Computed values

- the aqueous equilibrium [Al(SO4)(H2O)5]⁺ ⇌ [Al(SO4)(OH)(H2O)4] + H⁺, ligand, in any protonation state: sulfate: ωB97M-V/SMD//B3LYP-D4 with no outer waters and a literature proton hydration energy (remark: this method missed its lab check; the method's mean absolute error on like measurements is 4.1 log units) pKa at 25 °C -0.2, standard Gibbs energy of reaction at 25 °C -1.2 kJ/mol
- the aqueous equilibrium [ZrF(OH)3(H2O)2] ⇌ [ZrF(OH)4(H2O)]⁻ + H⁺: LC-ωPBE-D3(BJ)/SMD//B3LYP-D4 with no outer waters and a literature proton hydration energy (remark: the same calculation in ωB97M-V/SMD missed its lab check; the method's mean absolute error on like measurements is 4.1 log units) pKa at 25 °C 10.2
- solution-phase equilibrium [FeF2(H2O)4]⁺ ⇄ [FeF2(OH)(H2O)3] + H⁺ (solvent: water): LC-ωPBE-D3(BJ)/SMD//B3LYP-D4 with no outer waters and a literature proton hydration energy (remark: the same calculation in ωB97M-V/SMD missed its lab check; the method's mean absolute error on like measurements is 4.1 log units) pKa at 25 °C 4.2
- aqueous acid–base equilibrium [TiCl(OH)3(H2O)2] ⇌ H⁺ + [TiCl(OH)4(H2O)]⁻: ωB97M-V/SMD//B3LYP-D4 with 12 explicit outer waters (remark: this method missed its lab check; the method's mean absolute error on like measurements is 1.6 log units) pKa at 25 °C 5.1, standard Gibbs energy of reaction at 25 °C 28.9 kJ/mol
- aqueous acid–base equilibrium [Pt(OH)2(H2O)2] ⇌ H⁺ + [Pt(OH)3(H2O)]⁻: PBE0-D3(BJ)/SMD//B3LYP-D4 with no outer waters and a literature proton hydration energy (remark: the same calculation in ωB97M-V/SMD missed its lab check; the method's mean absolute error on like measurements is 4.1 log units) pKa at 25 °C 10.1
- the aqueous equilibrium [Fe(H2O)6]²⁺ ⇌ [Fe(OH)(H2O)5]⁺ + H⁺: r2SCAN-D4/SMD//B3LYP-D4 with no outer waters and a literature proton hydration energy (remark: the same calculation in ωB97M-V/SMD missed its lab check; the method's mean absolute error on like measurements is 4.0 log units) pKa at 25 °C 7.0
- loss of H⁺ and 2 H2O from [Hf(C3H2O4)(OH)2(H2O)4] to form [Hf(C3H2O4)(OH)3(H2O)]⁻ in water, ligand, in any protonation state: malonate: ωB97M-V/SMD//B3LYP-D4 with 12 explicit outer waters (remark: this method missed its lab check; the method's mean absolute error on like measurements is 1.6 log units) pKa at 25 °C 4.4, standard Gibbs energy of reaction at 25 °C 25.1 kJ/mol
- the aqueous equilibrium [Ru(C2HO4)(H2O)5]²⁺ ⇌ [Ru(C2O4)(H2O)4]⁺ + H2O + H⁺, ligand, in any protonation state: oxalate: PBE0-D3(BJ)/SMD//B3LYP-D4 with 12 explicit outer waters (remark: the same calculation in ωB97M-V/SMD missed its lab check; the method's mean absolute error on like measurements is 2.2 log units; a structure keeps a stray imaginary mode) pKa at 25 °C -4.5
- loss of H⁺ and 2 H2O from [CeF3(H2O)3] to form [CeF3(OH)]⁻ in water: PBE0-D3(BJ)/SMD//B3LYP-D4 with no outer waters and a literature proton hydration energy (remark: the same calculation in ωB97M-V/SMD missed its lab check; the method's mean absolute error on like measurements is 4.1 log units) pKa at 25 °C 13.9
- aqueous reaction of [VO2F2]⁻ with H2O to give [VO2F2(OH)]²⁻ and H⁺: r2SCAN-D4/SMD//B3LYP-D4 with no outer waters and a literature proton hydration energy (remark: the same calculation in ωB97M-V/SMD missed its lab check; the method's mean absolute error on like measurements is 4.0 log units) pKa at 25 °C 15.4
- aqueous-phase deprotonation step [Ga(C2H6O7P2)(OH)(H2O)3] → [Ga(C2H5O7P2)(OH)(H2O)2]⁻ + H2O + H⁺, ligand, in any protonation state: 1-hydroxyethane-1,1-diphosphonate: r2SCAN-D4/SMD//B3LYP-D4 with 12 explicit outer waters (remark: the same calculation in ωB97M-V/SMD missed its lab check; the method's mean absolute error on like measurements is 2.6 log units) pKa at 25 °C 5.2
- reaction C3H5N2⁺(aq) ⇌ C3H4N2(aq) + H⁺(aq), ligand, in any protonation state: pyrazole: r2SCAN-D4/SMD//B3LYP-D4 with no outer waters and a literature proton hydration energy (remark: the same calculation in ωB97M-V/SMD missed its lab check; the method's mean absolute error on like measurements is 3.4 log units) pKa at 25 °C 0.6
- loss of H⁺ from [Ga(C6H5O2)(H2O)4]²⁺ to form [Ga(C6H4O2)(H2O)4]⁺ in aqueous solution, ligand, in any protonation state: catecholate: ωB97M-V/SMD//B3LYP-D4 with 12 explicit outer waters (remark: this method missed its lab check; the method's mean absolute error on like measurements is 1.6 log units) pKa at 25 °C -1.7, standard Gibbs energy of reaction at 25 °C -9.6 kJ/mol
- aqueous equilibrium [La(NH3)(H2O)7]³⁺ + H2O ⇌ [La(NH3)(OH)(H2O)7]²⁺ + H⁺: PBE0-D3(BJ)/SMD//B3LYP-D4 with no outer waters and a literature proton hydration energy (remark: the same calculation in ωB97M-V/SMD missed its lab check; the method's mean absolute error on like measurements is 4.1 log units) pKa at 25 °C 13.5
- loss of H⁺ from [In(C2H3O2)(H2O)5]²⁺ to form [In(C2H3O2)(OH)(H2O)4]⁺ in aqueous solution, ligand, in any protonation state: acetate: DLPNO-CCSD(T)/CBS//B3LYP-D4 plus ωB97M-V/SMD solvation with no outer waters and a literature proton hydration energy (remark: the same calculation in ωB97M-V/SMD missed its lab check; the method's mean absolute error on like measurements is 4.4 log units) pKa at 25 °C 1.5
- Cu(C3H4N2)(H2O)3+ = Cu(C3H4N2)(OH) + 2 H2O + H+ (aqueous), ligand, in any protonation state: pyrazole: PBE0-D3(BJ)/SMD//B3LYP-D4 with 12 explicit outer waters (remark: the same calculation in ωB97M-V/SMD missed its lab check; the method's mean absolute error on like measurements is 2.2 log units) pKa at 25 °C 8.5